Simulation summary

- am-InGaZnO<sub>4</sub>, O atom (bonded to 1 In and 2 Ga; 3.70 Å from the defect) at an O vacancy holding one H (charge +1; as H on metal; the missing O was bonded to 1 In, 2 Ga and 1 Zn; nearest metals Ga at 1.9 Å, Zn at 2.1 Å, In at 2.3 Å, Ga at 2.5 Å and Ga at 2.9 Å): r2SCAN meta-GGA (remark: such values missed their lab check; a learned potential made the glass) nuclear quadrupole coupling constant C_Q of ¹⁷O 5.89 MHz, η (EFG) 0.24